[DD-r2SCAN] α-quartz SiO2 (P3221), Br substituting for O, most stable configuration of each charge state (remark: not checked against measurements): lowest principal elastic dipole moment at charge +1 and EF = Ev (positive sign: defect expands the lattice) = 1.2 eV, second-largest principal value of the elastic dipole tensor Pij at q = +1 with the Fermi level at the valence band edge (positive sign for expansion) = 3.3 eV, maximum principal elastic dipole, charge +1, EF − E_VBM = 0 (positive for expansion) = 10.4 eV
[DD-r2SCAN] GaN, Re substituting for Ga, most stable configuration of each charge state (remark: not checked against measurements): lowest principal elastic dipole moment at charge +2 and EF = Ev (positive sign: defect expands the lattice) = 1.6 eV, second-largest principal value of the elastic dipole tensor Pij at q = +2 with the Fermi level at the valence band edge (positive sign for expansion) = 10.0 eV, maximum principal elastic dipole, charge +2, EF − E_VBM = 0 (positive for expansion) = 10.0 eV
[r²SCAN] orthorhombic HfO2 (Pca21), Zr substituting for Hf, most stable configuration of each charge state (remark: not checked against measurements): lowest eigenvalue of the elastic dipole tensor in charge state 0 (positive for lattice expansion) = 0.9 eV, second-largest principal component of the elastic dipole tensor for charge state 0 (positive if the defect expands the lattice) = 1.0 eV, largest principal value of the elastic dipole tensor in charge state 0 (positive for lattice expansion) = 1.4 eV
[DD-r2SCAN] monoclinic ZrO2 (P21/c), Co on Zr's site, in its lowest form at each charge (remark: the supercell may bias an open shell's anisotropy; not checked against measurements): lowest eigenvalue of the elastic dipole tensor in charge state 0 (positive for lattice expansion) = -7.8 eV, second-largest principal component of the elastic dipole tensor for charge state 0 (positive if the defect expands the lattice) = -3.3 eV, largest principal value of the elastic dipole tensor in charge state 0 (positive for lattice expansion) = 2.2 eV